DFT results

41.9Al₂O₃·52.9SiO₂·5.1P₂O₅ glass; r2SCAN+rVV10 (remark: a learned potential made the glass); harmonic specific heat at 500 K: 0.990 J/g·K; harmonic specific heat at 600 K: 1.05 J/g·K
As₃₀Te₅₆Se₁₄ glass; r2SCAN+rVV10 (remark: a learned potential made the glass); harmonic specific heat at 100 K: 0.187 J/g·K; harmonic specific heat at 150 K: 0.211 J/g·K; harmonic specific heat at 200 K: 0.222 J/g·K; harmonic specific heat at 250 K: 0.227 J/g·K; harmonic specific heat at 300 K: 0.230 J/g·K; harmonic specific heat at 400 K: 0.233 J/g·K
Si₂₉B₄₂N₁₃H₁₆ glass (at.%, 2.162 g/cm3); r2SCAN+rVV10 (remark: a learned potential made the glass); harmonic specific heat at 500 K: 1.26 J/g·K; harmonic specific heat at 600 K: 1.35 J/g·K
33.3Ga₂O₃·66.7ZnO glass; r2SCAN+rVV10 (remark: a learned potential made the glass); harmonic specific heat at 500 K: 0.576 J/g·K; harmonic specific heat at 600 K: 0.594 J/g·K
(SiO₂)₀.₉₇₄(La₂O₃)₀.₀₂₆ glass; r2SCAN+rVV10 (remark: a learned potential made the glass; the cells have voids); harmonic specific heat at 500 K: 0.895 J/g·K; harmonic specific heat at 600 K: 0.955 J/g·K
amorphous In11Ag7Se52Te30; r2SCAN+rVV10 (remark: a learned potential made the glass); harmonic specific heat at 100 K: 0.198 J/g·K; harmonic specific heat at 150 K: 0.223 J/g·K; harmonic specific heat at 200 K: 0.234 J/g·K; harmonic specific heat at 250 K: 0.240 J/g·K; harmonic specific heat at 300 K: 0.243 J/g·K; harmonic specific heat at 400 K: 0.246 J/g·K
amorphous Bi70Nb14Ta9Ti7 oxide; r2SCAN+rVV10 (remark: a learned potential made the glass); harmonic specific heat at 500 K: 0.305 J/g·K; harmonic specific heat at 600 K: 0.313 J/g·K
73.4HfO₂·12.7Nb₂O₅·7.6Y₂O₃·6.3La₂O₃ glass; r2SCAN+rVV10 (remark: a learned potential made the glass); harmonic specific heat at 100 K: 0.138 J/g·K; harmonic specific heat at 150 K: 0.203 J/g·K; harmonic specific heat at 200 K: 0.254 J/g·K; harmonic specific heat at 250 K: 0.292 J/g·K; harmonic specific heat at 300 K: 0.319 J/g·K; harmonic specific heat at 400 K: 0.354 J/g·K
amorphous Hf65La19Ti16 oxide; r2SCAN+rVV10 (remark: a learned potential made the glass); harmonic specific heat at 100 K: 0.133 J/g·K; harmonic specific heat at 150 K: 0.196 J/g·K; harmonic specific heat at 200 K: 0.245 J/g·K; harmonic specific heat at 250 K: 0.282 J/g·K; harmonic specific heat at 300 K: 0.308 J/g·K; harmonic specific heat at 400 K: 0.342 J/g·K
non-crystalline Co₆₅Fe₂₃Zr₆B₆; r²SCAN (remark: a learned potential made the glass); harmonic specific heat at 500 K: 0.420 J/g·K; harmonic specific heat at 600 K: 0.424 J/g·K
W₅₀B₄₀N₁₀ glass (at.%); r²SCAN (remark: a learned potential made the glass); harmonic specific heat at 100 K: 0.0986 J/g·K; harmonic specific heat at 150 K: 0.133 J/g·K; harmonic specific heat at 200 K: 0.159 J/g·K; harmonic specific heat at 250 K: 0.179 J/g·K; harmonic specific heat at 300 K: 0.195 J/g·K; harmonic specific heat at 400 K: 0.216 J/g·K
57.5TiO₂·14.9Ta₂O₅·27.6ZrO₂ glass; r2SCAN+rVV10 (remark: a learned potential made the glass); harmonic specific heat at 500 K: 0.541 J/g·K; harmonic specific heat at 600 K: 0.562 J/g·K
P₁₃Te₇₆Se₁₁ glass; r2SCAN+rVV10 (remark: a learned potential made the glass); harmonic specific heat at 100 K: 0.179 J/g·K; harmonic specific heat at 150 K: 0.200 J/g·K; harmonic specific heat at 200 K: 0.210 J/g·K; harmonic specific heat at 250 K: 0.215 J/g·K; harmonic specific heat at 300 K: 0.219 J/g·K; harmonic specific heat at 400 K: 0.222 J/g·K
non-crystalline Fe₇₄Ti₁₀P₁₆; r²SCAN (remark: a learned potential made the glass); harmonic specific heat at 500 K: 0.471 J/g·K; harmonic specific heat at 600 K: 0.476 J/g·K
In₉As₃₄Se₅₇ glass; r2SCAN+rVV10 (remark: a learned potential made the glass); harmonic specific heat at 500 K: 0.303 J/g·K; harmonic specific heat at 600 K: 0.305 J/g·K
Ga₁₇Ge₁₄Te₁₂Se₅₇ glass; r2SCAN+rVV10 (remark: a learned potential made the glass); harmonic specific heat at 100 K: 0.210 J/g·K; harmonic specific heat at 150 K: 0.251 J/g·K; harmonic specific heat at 200 K: 0.270 J/g·K; harmonic specific heat at 250 K: 0.281 J/g·K; harmonic specific heat at 300 K: 0.287 J/g·K; harmonic specific heat at 400 K: 0.294 J/g·K